Computed values

| Compound | Space group | Functional | Result |
|---|---|---|---|
| LaIr3Ga4 | P4/mmm | DFT (r2SCAN) | mean atoms-in-molecules (AIM) charge on La 1.67 e; mean atoms-in-molecules (AIM) charge on Ir -1.34 e; mean atoms-in-molecules (AIM) charge on Ga 0.58 e |
| Fr3ICl2 | P-3m1 | r²SCAN+rVV10 | conduction-band effective mass 0.35 mₑ |
| Sr6Pd2Cu | C2/m | r²SCAN+rVV10 | unscreened plasma frequency 2.95 eV; square root of the mean-square Fermi velocity 4.86 ×10⁵ m/s; electrical resistivity times electron MFP 28.7 ×10⁻¹⁶ Ω m²; lowest plasma frequency ω_p 2.56 eV; largest principal value of ω_p 3.52 eV; ρλ along the most favorable axis 21.1 ×10⁻¹⁶ Ω m² |
| La5CoRh | P2_1/m | DFT (r2SCAN) | resistivity–mean free path product along the worst axis 55.6 ×10⁻¹⁶ Ω m²; transport spin polarization P_t 3 % |
| Rb2Ce2MgSe6 | C2/m | r²SCAN + SOC | VB spin splitting 0.00 meV; k-linear spin-splitting coefficient of the valence band 0.00 eV Å; conduction-electron spin splitting 0.00 meV; k-linear conduction-band spin-splitting coefficient 0.00 eV Å |
| LaPd2Ga | Pnma | DFT (r2SCAN) | magnitude of C_Q(Pd) 134 MHz; highest ν_NQR(Pd) 35.8 MHz; principal EFG component V_zz at the Ga site 6.11 ×10²¹ V/m²; quadrupole asymmetry parameter for gallium 0.03; magnitude of C_Q(Ga) 25.2 MHz; highest ν_NQR(Ga) 12.6 MHz |
| Mn6CoPt | P4/mmm | DFT (r2SCAN) | average volume per atom 13.5 Å^3/atom |
| Fr2Hg3Sn2S8 | P-1 | r²SCAN+rVV10 | mean Bader basin volume V_Bader of Fr 42.1 Å^3; mean Bader basin volume V_Bader of Hg 25.2 Å^3; mean Bader basin volume V_Bader of Sn 17.9 Å^3; mean Bader basin volume V_Bader of S 30.9 Å^3 |
| Ca5V3O12Cl apatite | - | DFT (r2SCAN) | K/G 2.12; v_l 6.10 km/s; v_t 3.28 km/s; Debye velocity 3.67 km/s; Debye temperature 450 K; lower limit of lattice thermal conductivity 1.2 W m⁻¹ K⁻¹ |
| Na2BiAuCl6 | P1 | r²SCAN+rVV10 shifted to the HSE06 gap | direct optical absorption onset E_onset at 1 μm⁻¹ 4.49 eV; calculated excess of the optical onset over the energy gap 0.20 eV; direct optical absorption onset E_onset at 10 μm⁻¹ 4.86 eV; direct absorption coefficient at 589 nm 0.00 per μm; η_max of an ideal 0.5 μm thick solar cell (direct transitions only) 0.0 % |
| YMgAl | Imma | DFT (r2SCAN) | principal EFG component V_zz at the Y site 3.65 ×10²¹ V/m²; quadrupole asymmetry parameter for yttrium 0.74; principal EFG component V_zz at the Mg site 0.32 ×10²¹ V/m²; quadrupole asymmetry parameter for magnesium 0.37; magnitude of C_Q(Mg) 1.55 MHz; highest ν_NQR(Mg) 0.454 MHz |
| CsSmSnS3 | P2_1/m | r²SCAN+rVV10 | VB1–VB2 splitting 0.91 eV |